DFT results

aqueous [Bi(OH)3], trigonal pyramidal, singlet; B3LYP-D4/C-PCM with 12 explicit outer waters; ⟨r(Bi–OOH)⟩ 2.146 angstrom; nHB donated to outer-shell waters 3; number of H-bonds accepted by the solute from the outer waters 5